First-principles data

[r²SCAN] WAl4 in Cm, Mo substituting for W (10-fold site), 1 in 6: density of states within about 0.4 eV of the Fermi level = 0.306 states/eV per atom
[HSE] Al3B3N3SbP2 in P31m: computed band gap = 1.33 eV
[r2SCAN+rVV10] SrPdTe in I41md, (110) surface, 18.8 Å film: surface energy = 0.71 J/m²
[GGA-PBEsol] Li2CaHfF8 in I-4, Cl_F (next to 1 Hf and 1 Li), 1 out of 32: substitution energy = 3.06 eV
[HISS] Cu2CdSnS3Se in Cm, neutral S-on-Se antisite, 32-atom cell (remark: doubtful): computed widest gap near the Fermi level = 1.441 eV
[CHGNet 0.3.0+D3(BJ) (machine-learned potential)] ε-indium(II) selenide in P-6m2, 2D slab, 3L: cleavage energy = 0.38 J/m²
[HSEsol] TaNb2Mo3(010) surface in Amm2, thickness t = 8.0 Å: density of states within about 0.2 eV of the Fermi level = 0.726 states/eV per atom
[HISS] Ag8Cu(0001) surface in R-3, thickness t = 20.8 Å: work function = 4.23 eV